Computed values

We ran PW91 on tetragonal tungsten disilicide (remark: doubtful: it includes the strain energy of another functional's geometry) and found that its structural energy difference relative to the P6222 form is -67.96 meV/atom.
We ran DFT-PBE on stishovite (silica) and found that its structural energy difference relative to the P6222 form is 187.4 meV/atom.
We ran DFT-PBE on titanium dioxide (space group #152) (remark: doubtful: it includes the strain energy of another functional's geometry) and found that its structural energy difference relative to the P6222 form is 0.04 meV/atom.
When rutile SnO2 (space group P42/mnm) is calculated with DFT-r2SCAN, the structural energy difference relative to the P6222 form is -508.5 meV/atom.
We ran MACE-MPA-0 (machine-learned potential) on carbon dioxide (space group #152) and found that its structural energy difference relative to the P6222 form is -188.5 meV/atom.
We ran MACE-MPA-0 (machine-learned potential) on tantalum disilicide (space group #191) and found that its structural energy difference relative to the P6222 form is 518.0 meV/atom.
When α-cristobalite GeO2 (space group P41212) is calculated with DFT-r2SCAN (remark: doubtful: it includes the strain energy of another functional's geometry), the structural energy difference relative to the P6222 form is -69.44 meV/atom.
When α-MoSi2 (space group I4/mmm) is calculated with DFT-r2SCAN (remark: doubtful: it includes the strain energy of another functional's geometry), the structural energy difference relative to the P6222 form is -35.29 meV/atom.